DFT results

1. CsY<sub>2</sub>AgSe<sub>4</sub> (Cmcm): r²SCAN+rVV10 G 24 GPa, modulus of elasticity 62 GPa
2. Mg4(SO4)3(SeO4) (P-4m2): r2SCAN G 46 GPa, modulus of elasticity 119 GPa
3. MoO<sub>3</sub> (P6<sub>3</sub>/m): r2SCAN G 27 GPa, modulus of elasticity 67 GPa
4. Zr10Ni4Pt6In6Sb3Te (P1): r2SCAN G 57 GPa, modulus of elasticity 150 GPa